Computed values

When In3BiS2SeTe3 [Imm2] is calculated with MACE-MPA-0 (machine-learned potential) (remark: doubtful: the cell and its end members may not have kept one structure), the formation energy referenced to the Imm2 phases of In4S2SeTe3 and Bi4S2SeTe3 is 4.185 meV/atom.